Simulation summary

compound & symmetry & functional & theoretical electronic band gap [eV] \\
\hline
Rb₂Ac₃AsS₄ & P6₃/mmc, hexagonal & HSE06 & 1.78 \\
Na₃Zn₂IrO₆ & C2/m, monoclinic & r2SCAN & 0.00 \\
lutetium orthoarsenate & I4₁/amd, tetragonal & DD-r²SCANH with spin-orbit coupling & 7.59 \\
KBaSb & F4̄3m, cubic & HSE06 & 1.81 \\
CaPtBe₂ & R3̄m, rhombohedral & r2SCAN & 0.00 \\
LiAuCl₂ & Ibam, orthorhombic & HSE06 & 2.95 \\
CsLiCd₃S₄ & R3m, rhombohedral & HSE06 & 2.41 \\
Sc₄Be₃Ge₄ & P6̄m2, hexagonal & r2SCAN & 0.00 \\
Lu₂GeMoO₈ & I4̄, tetragonal & HSE06 & 3.84 \\
γ-tin difluoride & - & HSE06+D3 & 4.17 \\
NaOCN & R3m & HSE06 & 5.98 \\
La₃Cu₃Bi₄ & I4̄3d, cubic & r2SCAN & 0.45 \\